When aqueous-phase scission of the silicon–oxygen bond in Si(OSiH3)F2-OSiH3 (a molecular model for SiO2) by the HF2⁻ ion (3 further explicit waters, etchant at 1 mol/L, a second alternative to the lowest path found, associative path) is calculated with PBE0-D3(BJ)/SMD//B3LYP-D4 (remark: this method missed its lab check), the maximum Gibbs energy rise from the reactants or any minimum to a later transition state at 25 °C is 39.9 kJ/mol.